Simulation summary

| Compound | Symmetry | Method | ρ [g/cm^3] | Energy relative to the most stable decomposition products [meV atom⁻¹] | Cohesive energy [eV/atom] |
|---|---|---|---|---|---|
| Na2TiWO6 | P21/c | r2SCAN meta-GGA | 5.64 | 14 | 5.81 |